Task: estimate the r²SCAN result for the Ca(Sn) defect in rutile SnO2 (μ_tot(q = 0) = 2 μB, μ_tot(q = -1) = 1 μB) (remark: the spin is unsure; a lower electronic state was found; such values missed their lab check).
Answer: emission width at 0 K (electron capture at charge 0) 0.37 eV